Calculated properties

SiMe3Cl adsorbed on bare β-Si3N4(0001), coverage 0.67 per nm², reacted: split into SiC3H8 (on N and Si), H (on N) and Cl (on Si), 1 Si-Cl and 1 C-H bonds opened by ωB97M-V//r²SCAN+rVV10 (remark: not checked against measurements; the surface is metastable, as it has a lower form; other products may be lower) => adsorption energy with surface reaction, referenced to the gas-phase molecule (exothermic negative) -4.91 eV
Si(100)-(2×1) with H-saturated dimers (1 H on each dimer Si), recoil ejection of H from the surface, 3.724 eV H recoil perpendicular to and away from the surface, outermost site, 1 H–Si surface bond, cell area 1.18 nm², 0 K, one run by r²SCAN molecular dynamics => peak restoring force on H 2.88 eV/Å, H height change z − z0 at the peak restoring force 0.53 Å, ejection angle from the surface normal as the H clears the surface 26 deg, lateral kinetic energy of the H atom as it clears the surface 0.05 eV, slab KE as H clears the surface 0.03 eV, displacement of the most displaced slab atom as the hydrogen atom clears the surface 0.07 Å
amorphous In-Zn oxide (In:Zn = 1:5), Zn atom (bonded to 4 O at 1.92 to 1.99 Å), defect-free, quenched sample 1 by r²SCAN with semicore states (remark: such values missed their lab check; a learned potential made the glass) => ⁶⁷Zn NMR quadrupolar coupling parameter C_Q 11.9 MHz
hydroxylated MgO(111), with 13.1 bridging OH per nm², reaction O-H* + InMe3 → O-InMe2* + CH4 (first ligand exchange), 0.91 nm² supercell by r²SCAN+rVV10 (remark: this method missed its lab check on barriers) => E(TS) − E(adsorbed reactants) 0.82 eV, energy of the transition state with respect to the infinitely separated reactants -0.34 eV, ΔE‡_rev (adsorbed products → TS) 1.30 eV, effective activation barrier E_eff (maximum height of any state above any preceding state, desorption included) 0.82 eV
gas-phase oxidative addition Rh(EtCp)(CO) + NH3 → RhH(EtCp)(NH2)(CO) by transition-state theory with Eckart tunneling on ωB97M-V//ωB97X-D3(BJ) (remark: this method missed its lab check on rates; may be far slower at low pressure; the pair may be trapped as a complex) => decadic logarithm of the fraction of reactive collisions in the infinite-pressure limit at 100 °C -5.9, decadic logarithm of the fraction of reactive collisions in the infinite-pressure limit at 200 °C -5.8, decadic logarithm of the fraction of reactive collisions in the infinite-pressure limit at 300 °C -5.6, decadic logarithm of the fraction of reactive collisions in the infinite-pressure limit at 400 °C -5.5
ZnO (wurtzite), Sr content 4.17% of cation sites, stress-free, Zn46Sr2O48 SQS supercell, one configuration by DFT-PBEsol (remark: not checked against measurements) => unit-cell parameter a 3.257 Å, lattice constant c 5.239 Å
amorphous silicon oxycarbide with 9% C and no H (modelled as Si42C10O64), one He atom, at one cell's lowest site, centred 2.97 Å from the nearest atom of the undisturbed glass, closest contacts He to O 2.98 Å and He to O 3.07 Å by r²SCAN+rVV10 (remark: not checked against measurements; the glass is a bond-switching model) => E(host + dissolved gas) − E(host) − E(free gas) -0.05 eV, zero-point energy correction to the solution energy 0.02 eV
Pca2_1 ZrO2 (101) slab in vacuum (7 cation layers), bare slab, polar direction along c by r²SCAN+rVV10 (remark: not checked against measurements; it may have no barrier to the lower form; only metastable) => interlayer spacing between cation layers 1 and 2 (numbered from the positively polarized surface) 1.415 Å, interlayer spacing between cation layers 2 and 3 (numbered from the positively polarized surface) 2.004 Å, interlayer spacing between cation layers 3 and 4 (numbered from the positively polarized surface) 1.780 Å, interlayer spacing between cation layers 4 and 5 (numbered from the positively polarized surface) 1.821 Å, interlayer spacing between cation layers 5 and 6 (numbered from the positively polarized surface) 1.953 Å, interlayer spacing between cation layers 6 and 7 (numbered from the positively polarized surface) 1.623 Å
gas-phase ligand exchange between Al(CH3)3 and Si2H6 to form AlH(CH3)2 and CH3SiH2SiH3 by PW6B95-D3(BJ)//ωB97X-D3(BJ) (remark: not checked against measurements) => ΔHr(T = 298 K) 4.8 kJ/mol
ZrO2:Gd (Pca2₁, 6.25% cation-site substitution, 1.56% of O sites vacant for charge balance), no applied stress, one quasirandom Zr30Gd2O63 supercell, single-domain homogeneous reversal, Pbcm-mediated, O crossing from one side of the cation planes to the other by r²SCAN+rVV10 (remark: 4f levels left out) => saddle-point volume per cation site 33.57 Å3, calculated band gap (at the transition state) 3.53 eV
YNi2B2C (yttrium nickel borocarbide) [I4/mmm], geometry optimized at the r²SCAN level by DFT (r2SCAN) => ρλ along the a axis at constant λ 9.31 ×10⁻¹⁶ Ω m², c-axis ρ₀λ figure of merit in the constant-mean-free-path approximation 11.2 ×10⁻¹⁶ Ω m², constant-mean-free-path ρλ (harmonic mean over the three principal axes) 9.87 ×10⁻¹⁶ Ω m²
RhAl [Pm-3m], randomly placed interstitial N atoms, 2.8 per 100 lattice sites by DFT-PBEsol => typical nearest-neighbour N–N separation 4.43 Å, typical separation of N from its nearest Al neighbour 1.80 Å, typical separation of N from its nearest Rh neighbour 2.10 Å, typical nearest-neighbour Al–Al separation 2.95 Å, typical separation of Al from its nearest Rh neighbour 2.54 Å, typical nearest-neighbour Rh–Rh separation 2.95 Å
bare W(110) versus amorphous Si3N4 with surface densities of 4.3 nm⁻² NH2 and 4.3 nm⁻² NH, initial uptake of tricarbonyl(cycloheptatriene)molybdenum with no inhibitor, precursor pressure at the surface 10 Pa by transition-state theory on rev-vdW-DF2//r²SCAN+rVV10 (no better than guessing on published processes) (remark: this method missed its lab check on sticking probabilities; first steps on ideal surfaces, not a film's selectivity; one patch of a glass that a learned potential made; the slab has a lower form; this approach missed its lab check on selectivity; uptake on W(110) may be too high) => log10 of the ratio of the uptake rate on W(110) to that on Si3N4 at 150 °C 15.4, log10 of the ratio of the uptake rate on W(110) to that on Si3N4 at 250 °C 13.5, log10 of the ratio of the uptake rate on W(110) to that on Si3N4 at 350 °C 12.2
2H-tungsten disulfide, Ta in an interstitial position by r²SCAN+rVV10 (remark: this charge state isn't settled) => Bader charge of the Ta atom in charge state 0 1.49 e
amorphous Al2O3 with 7.2 OH per nm², reaction [C5H7O2]* + Mo(NMe2)4 → NMe2* + [C5H7O2]Mo(NMe2)3* (Mo(NMe2)4 = tetrakis(dimethylamido)molybdenum) at a full inhibitor layer of acetylacetone (enol) (bound by Hacac + OH* → C5H7O2* + H2O; 3.6 per nm²), less one molecule per cell,, 1.11 nm² cell by r²SCAN+rVV10 (remark: an unconfirmed saddle; one patch of a glass that a learned potential made; the slab has a lower form) => reacting Mo–O bond distance at the saddle point 3.79 Å, reacting N–Al bond distance at the saddle point 2.64 Å, reacting Mo–N bond distance at the saddle point 2.06 Å, reacting O–Al bond distance at the saddle point 1.93 Å
Si3Ge (space group P-4m2) with substitutional P occupying 3.12% of the Ge sublattice (3.8×10²⁰ atoms/cm³), ordered alloy, periodically repeated neutral dopants, lattice constants fixed at the undoped r2SCAN values, no SOC by HSE06 on r²SCAN geometries (remark: not checked against measurements; the sampled k-points may miss some valleys) => Fermi level position above the CBM 0.300 eV